Simulation summary

Task: estimate the HSE06 ΔSCF on r2SCAN+rVV10 geometries result for a C atom (in C11H20O2; bonded to H and 2 C) of reacted 2,2,6,6-tetramethyl-3,5-heptanedione (enol) (inserted into a surface Si-N bond) on amorphous Si3N4 with 4.3 NH2 and 4.3 NH per nm² (coverage 0.43 per nm²) (remark: not checked against measurements; one small patch, and a learned potential made the glass; the surface is metastable, as it has a lower form; other products may be lower).
Answer: core-level C 1s binding-energy shift (relative to C bonded to H and 2 C in gaseous Hthd) -1.71 eV

Task: estimate the r2SCAN ΔSCF on r2SCAN+rVV10 geometries result for a C atom (in a molecule with no bond to the surface; bonded to H, C and 2 Co) of intact adsorbed dicobalt hexacarbonyl tert-butylacetylene on hydroxylated α-Al₂O₃(0001) surface with 15.3 bridging OH groups per nm² (coverage 0.73 per nm²) (remark: not checked against measurements).
Answer: core-level C 1s binding-energy shift (relative to C bonded to H, C and 2 Co in gaseous CCTBA) -1.22 eV, initial-state part of the C 1s shift (relative to C bonded to H, C and 2 Co in gaseous CCTBA) -0.49 eV and final-state (screening) part of the C 1s shift (relative to C bonded to H, C and 2 Co in gaseous CCTBA) -0.73 eV

Q: What does r2SCAN ΔSCF on r2SCAN+rVV10 geometries give for a C atom (in C8H25HfN4; bonded to 3 H and N; one of 8 alike) of reacted Hf(NMe2)4 (turned into C8H25HfN4 (with H from the slab, on Hf and O)) on amorphous HfO2 with 6.7 OH per nm² (coverage 0.84 per nm²) (remark: not checked against measurements; one small patch, and a learned potential made the glass; other products may be lower)?
A: The C 1s binding-energy shift relative to gas-phase Hf(NMe2)4 (C bonded to 3 H and N), averaged over 8 atoms of this kind is -0.61 eV, the initial state contribution to the C 1s XPS shift relative to C bonded to 3 H and N in Hf(NMe2)4 vapour, mean of 8 such atoms is 0.22 eV and the final-state part of the C 1s binding-energy shift vs. the mean of 8 C atoms bonded to 3 H and N in gas-phase Hf(NMe2)4 is -0.83 eV.

Q: What does HSE06 ΔSCF on r2SCAN+rVV10 geometries give for a C atom (in a molecule with no bond to the surface; bonded to 2 H and 2 C; one of 2 alike) of intact adsorbed 3-hexyne on α-cristobalite SiO₂ (101) with a trimethylsiloxy grafting density of 2.4 nm⁻² and a surface OH density of 2.4 nm⁻² (coverage 0.61 per nm²) (remark: not checked against measurements; one of several forms of this termination; at best metastable, as a reacted form is lower)?
A: The core-level C 1s binding-energy shift (relative to C bonded to 2 H and 2 C in gaseous hexyne) is -0.66 eV.